compound; symmetry; system; theory; remark; result
RuGdSr2O6; P21/c; v_Ru[0], 40-atom simulation cell; r2SCAN meta-GGA; not the ground state; "total magnetization of the cell 32 μ_B; largest local magnetic moment (spin contribution) 6.711 μ_B"
TiHf4C5(100) surface; I4/m; 3.6 Å thick film; rev-vdW-DF2; doubtful; DOS within ~0.2 eV of E_F 0.363 states/eV per atom
CdCl2-type NiO2; -; atomically thin sheet, 2 ML; TASK; -; ionization energy 8.51 eV
Zn2CdMgS4; P3m1; -; PET-OMat-S+D3(BJ) (machine-learned potential); -; formation energy -0.96 eV/atom